Calculated properties

1. Cd₄Mg₂Te₇Zn (space group R3m, no. 160): vdW-DF-C09 (remark: doubtful: it includes the strain energy of another functional's geometry) enthalpy of formation -0.44 eV/atom
2. AsF₆O₂P (space group P1̄, no. 2): rVV10 enthalpy of formation -2.18 eV/atom
3. Ga₃Ge₃SSb₃Se₂ (space group P31m, no. 157): PBEsol+D3(BJ) (remark: doubtful: it relaxed to a cell whose proportions differ from the given one's by over 8%) enthalpy of formation -0.19 eV/atom
4. Mo₃S₆Te₂W (space group P3m1, no. 156): hybrid DFT (HSE06) (remark: doubtful: it includes the strain energy of another functional's geometry) enthalpy of formation -0.69 eV/atom
5. LiAuGe2 (space group P-6m2): PET-MAD-S 1.6 (machine-learned potential) enthalpy of formation 0.43 eV/atom
6. BaSrAuAs (space group F-43m): DFT (r2SCAN) enthalpy of formation -1.12 eV/atom
7. AsCsSTe (space group R3m, no. 160): GAM enthalpy of formation -0.25 eV/atom
8. AgAt₂H₄Li₅ (space group C222, no. 21): hybrid DFT (HSE06) enthalpy of formation -0.56 eV/atom
9. Ag₂CuPt (space group Cmmm, no. 65): DFT (PBEsol) enthalpy of formation 0.04 eV/atom
10. GaInPSb (space group P222₁, no. 17): SCAN (remark: doubtful: it includes the strain energy of another functional's geometry) enthalpy of formation -0.19 eV/atom
11. BaCu₂Mg (space group R3m, no. 160): hybrid DFT (HSE06) enthalpy of formation -0.02 eV/atom
12. Ag₆AlGa₃Sr₂ (space group P6̄m2, no. 187): DFT (r2SCAN) enthalpy of formation -0.24 eV/atom